amorphous Hf0.55Al0.37Ti0.08O1.81 by r2SCAN+rVV10 (remark: a learned potential made the glass) -> density (d) 7.194 g/cc, Young's modulus E 163.467 GPa, mean coordination of the cations 5.744, bond length (mean) 2.006 Å, ΔE_f -3.524 eV atom⁻¹